Crystal & Space group & Method & Mean Bader basin volume (Rh) [Å³] & Mean Bader basin volume (Hg) [Å³] \\
\hline
RhHg$_2$ & P4/mmm & r²SCAN & 16.9 & 23.4 \\